Formula & Space group & System & Method & Remark & Result & lab value \\
\hline
Mo2WIr3AlGe2 & Pm & - & r2SCAN+rVV10 & - & density of states within about 0.2 eV of the Fermi level 0.887 states/eV per atom & - \\
orthorhombic GaV3N & Cmcm & - & DFT-LDA & - & density of states within about 0.2 eV of the Fermi level 0.825 states/eV per atom & - \\
monoclinic Au3Ni2La2 & C2/m & - & MACE-MPA-0 (machine-learned potential) & - & lowest optical phonon at the zone centre (negative if imaginary) 59.15 cm⁻¹ & - \\
tetragonal Ir4Co3 & I4/mmm & - & DFT (PBEsol) & doubtful & formation energy 0.05 eV per atom & - \\
36H-SiC & P3m1 & -2.25% biaxial strain in the (0001) plane, other dimensions held & DD-PBE0 & - & calculated smallest direct gap 3.888 eV & unstrained SiC (cubic, F-43m): smallest direct gap = 6.0 eV (300 K) \\
rhombohedral Zr2LaNaO6 & R3 & -0.75% uniaxial strain along [1-100] & DFT (r2SCAN) & - & energy relative to the unstrained cell 0.531 meV/atom; uniaxial stress, positive in tension -1.546 GPa & - \\
monoclinic Al4GaInSb2As4 & C2/m & - & DFT (r2SCAN) & - & density of states within about 0.4 eV of the Fermi level 0.389 states/eV per atom & - \\
Fe2Ni9Pb & P4/mmm & - & PBEsol+SOC & - & net magnetic moment 0.84 μB per atom & - \\